Simulation summary

Q: What does r²SCAN+rVV10 give for a C atom (bonded to H and 2 C; one of 2 alike) of gaseous thiophene (isolated molecule)?
A: The bond length C-H is 1.08 Å, the shortest bond length C-C is 1.37 Å and the longest bond length C-C is 1.42 Å.

Task: estimate the rev-vdW-DF2 result for CH3NC(C)O adsorbed on Ru(10-11).
Answer: shortest bond from adsorbate C to surface Ru 2.09 Å, shortest bond from adsorbate N to surface Ru 2.11 Å, C-C bond length within the adsorbate 1.50 Å, C-O bond length within the adsorbate 1.21 Å, C-N bond length within the adsorbate 1.47 Å and longest C-H bond length within the adsorbate 1.11 Å

Q: What does r²SCAN+rVV10 give for the reaction Al(CH3)3(g) → Al(CH3)2* + CH3* (dissociative adsorption; Al(CH3)2 goes to the As atom and CH3 to the In atom) at two bonded surface atoms (bare In and bare As) on bare InAs(110) surface (1.57 nm² simulation cell)?
A: The length of the new Al-As bond in the product is 2.41 Å and the length of the new C-In bond in the product is 2.17 Å.

Q: What does r²SCAN+rVV10 give for SiMe3(OMe) adsorbed on hydroxylated monoclinic HfO2(-111), with 2.3 terminal OH and 2.3 bridging OH per nm² (molecular adsorption, coverage 0.76 nm⁻²) (remark: at best metastable, as a reacted form is lower in r2SCAN+rVV10)?
A: The net Bader charge on the adsorbate is 0.04 e and the vacuum level shift on adsorption is -0.75 eV.

Q: What does r²SCAN+rVV10//rev-vdW-DF2 give for the reaction of adsorbed Ti(CH3)2 with adsorbed H to form adsorbed Ti(CH3) and CH4 on the Si-terminated (210) surface of TiSi (lattice constants b < c < a) (remark: this method puts whole depositions too far uphill)?
A: The reaction energy (each species adsorbed separately) is 0.34 eV.

Task: estimate the ωB97M-V//ωB97X-D3(BJ) result for ZrF4 + SiH2 → Zr(SiH2F)F3 (insertion, gas phase).
Answer: Eckart tunneling factor at the highest transition state (100 °C) 1, Eckart tunneling factor at the highest transition state (200 °C) 1, Eckart tunneling factor at the highest transition state (300 °C) 1 and Eckart tunneling factor at the highest transition state (400 °C) 1

Q: What does r²SCAN+rVV10 + SOC give for free-standing monolayer SnSe (puckered) (remark: such values missed their lab check)?
A: The valence band maximum relative to the vacuum level is -4.64 eV.

Q: What does r²SCAN+rVV10 give for the reaction O-H* + AlMe2(OiPr) → O-AlMe(OiPr)* + CH4 (AlMe2(OiPr) = isopropoxodimethylaluminium) at a full inhibitor layer of (dimethylamino)trimethylsilane (bound by SiMe3(NMe2) + H* → SiC3H9* + C2H7N; 2.7 per nm²) on amorphous Al2O3 with 7.2 OH per nm² (1.11 nm² cell) (remark: one patch of a glass that a learned potential made; the slab has a lower form)?
A: The reacting H-C distance at the transition state is 1.51 Å, the reacting Al-O distance at the transition state is 1.92 Å, the reacting O-H distance at the transition state is 1.17 Å and the reacting Al-C distance at the transition state is 2.08 Å.